DFT results

Task: estimate the r2SCAN+rVV10 result for LaBi2Cu2O4Te2 in I4/mmm.
Answer: L* (CIELAB colour) 59, a* -2, color parameter b* -1 and chroma in the CIE L*a*b* colour space 2

Q: What does r²SCAN give for YMg2Pd in Cmcm?
A: The principal component of the electric field gradient at the yttrium site is 5.69 ×10²¹ V/m², the yttrium electric field gradient (EFG) asymmetry parameter is 0.18, the principal component of the electric field gradient at the magnesium site is -0.86 ×10²¹ V/m², the magnesium electric field gradient (EFG) asymmetry parameter is 0.46, the Mg quadrupolar coupling constant CQ (absolute value) is 4.16 MHz and the position of the highest-frequency peak in the magnesium NQR spectrum is 1.20 MHz.

Q: What does r2SCAN+rVV10 give for SrCaCuZn in R3m?
A: The principal component of the electric field gradient at the zinc site is 5.76 ×10²¹ V/m², the zinc electric field gradient (EFG) asymmetry parameter is 0.00, the Zn quadrupolar coupling constant CQ (absolute value) is 17.0 MHz and the position of the highest-frequency peak in the zinc NQR spectrum is 5.10 MHz.

Task: estimate the r²SCAN result for Sr2MgPt4Si3 in P-4m2.
Answer: formation energy -0.96 eV/atom

Task: estimate the r²SCAN result for Ca2RhIrZn in Imm2.
Answer: G 35.4 GPa, tensile modulus 93.5 GPa, negative ratio of transverse to axial strain 0.32, density ρ 7.21 g/cm^3, hydrostatic bulk modulus 81.5 GPa and universal anisotropy 0.73

Q: What does r²SCAN give for Hf2MoIr in P4/mmm?
A: The PDOS(EF) of hafnium 5d orbitals per eV per atom of Hf is 0.41, the PDOS(EF) of molybdenum 4d orbitals per eV per atom of Mo is 1.20 and the PDOS(EF) of iridium 5d orbitals per eV per atom of Ir is 0.59.

Q: What does r2SCAN+rVV10 give for La6P2NS3 in C2/m?
A: The average Bader charge of La is 1.65 e, the average Bader charge of P is -1.81 e, the average Bader charge of N is -1.88 e and the average Bader charge of S is -1.46 e.

Q: What does r²SCAN give for Ca2Ag4InGa3 in P-4m2?
A: The PDOS(EF) of calcium 3d orbitals per eV per atom of Ca is 0.46, the PDOS(EF) of silver 4d orbitals per eV per atom of Ag is 0.074, the PDOS(EF) of indium 5s orbitals per eV per atom of In is 0.065, the PDOS(EF) of indium 5p orbitals per eV per atom of In is 0.44, the PDOS(EF) of gallium 4s orbitals per eV per atom of Ga is 0.054 and the PDOS(EF) of gallium 4p orbitals per eV per atom of Ga is 0.71.